First-principles data

We ran PBEsol ΔSCF on r²SCAN+rVV10 geometries on an N atom (in Cl2H3HfN2; bonded to 2 H, N and Hf) of the adsorbed product of the step N-HfCl3* + N2H4 → N-HfCl2(NHNH2)* + HCl (earlier: HfCl4 binds at N-H and loses Cl as HCl) on β-Si3N4(0001) surface with 6.0 NH2 and 6.0 NH groups per nm² (θ = 0.67 nm⁻²) (remark: its lab check passed, but had no case like this; the product may have lower forms) and found that its N 1s core-electron binding energy (CEBE) from the adsorbate-free substrate's vacuum level on a scale anchored to one measured line is 404.24 eV and its binding energy offset of the nitrogen 1s photoemission peak from the substrate's own peak is 3.69 eV.
When the transfer of one hydrogen atom from CH2CHCH2* to the surface, leaving CH2CHCH*, on Co/Si-terminated CoSi(100) with Si preadsorbed at an areal density of 13.7 nm⁻² (slab cell with a surface area of 1.17 nm²) is calculated with rev-vdW-DF2 (remark: the barrier may be far too high, as the path may not begin at the reactant's lowest pose), the r(C···H) of the scissile bond in the transition structure is 1.35 Å, the ν_imag of the transition state (magnitude, slab frozen) is 757 1/cm, the q_ads(TS), net Bader charge is -1.34 e and the zero-point vibrational energy correction to the forward reaction barrier is -0.21 eV.
When a near-interface Si dangling bond backed by three O, SiO2 on Si(111) (4.8 Å from interface 2 on the amorphous SiO2 side) is calculated with HSE06 (remark: one site in one model; one charge is only metastable; this method missed its lab check), the unrelaxed charge transition level (-1 → 0, initial-state geometry) with respect to the valence band top of Si is 0.64 eV, the lattice relaxation energy following the vertical -1 → 0 transition is 1.32 eV and the offset ΔQ of the potential energy minima in the configuration coordinate diagram, 0/-1 is 2.5 amu^½ Å.
We ran transition-state theory on HSE06-D3(BJ)//r²SCAN+rVV10 on the reaction O-[C4H12NSi]* + Hf(NO3)4 → O-Hf(NO3)3* + [C4H12NSi]NO3 at a full inhibitor layer of bis(dimethylamino)dimethylsilane (bound by SiMe2(NMe2)2 + H* → SiC4H12N* + C2H7N; 2.1 per nm²) on non-crystalline SiO2 with 4.1 surface OH groups per square nanometer (in-plane cell area 1.45 nm², pressure of the gas 10 Pa) (remark: not checked against measurements; one patch of a glass that a learned potential made; the slab has a lower form; with estimated vibrations) and found that its log10 of the net rate per site in s⁻¹ at 150 °C, ignoring competing reactions is -29.2, its log10 of the net rate per site in s⁻¹ at 250 °C, ignoring competing reactions is -24.1 and its log10 of the net rate per site in s⁻¹ at 350 °C, ignoring competing reactions is -20.6.